Calculated properties

Within HSE, Be2PdS3 (P42/mmc) is found to have a total magnetic moment per atom of 0.00 Bohr magnetons per atom. Within r2SCAN+D4, averaged at 300 K, ZnWO2Cl4 (I-4m2) is found to have an average hole effective mass of 3.14 mₑ. Within GGA-PBEsol, Pd2PtH2 (C2221) is found to have a crystallographic density D_x of 13.25 g/cm3 and a density of states at the Fermi level of 0.281 per eV per atom. Mo3Si4 (I4/mmm) was studied in r2SCAN+rVV10, where its volume equals 13.6 Å^3/atom. Within r²SCAN, KGdS4 (P4/nbm) is found to have a crystallographic density D_x of 3.81 g/cm3, an energy relative to the most stable decomposition products of 14 meV per atom and a cohesive energy of 4.20 eV per atom. Within GGA-PBEsol, ZrNi2P2 (I4/mmm) is found to have a min. plasma freq. over all directions of 4.07 eV, an ω_p (maximum over directions) of 4.11 eV, an rms group velocity of electrons at the Fermi energy of 4.49 10⁵ m/s, a product of bulk resistivity and electron mean free path of 14.6 10⁻¹⁶ Ω m², a ρλ figure of merit along the optimum axis of 13.9 10⁻¹⁶ Ω m² and a worst-axis ρλ product of 14.9 10⁻¹⁶ Ω m². Within GGA-PBEsol, NaSc4Se5 (R3m) is found to have a volume of 20.8 Å^3/atom. LaPtGe (I41md) was studied in r²SCAN, where its formation energy per atom equals -1.21 eV per atom.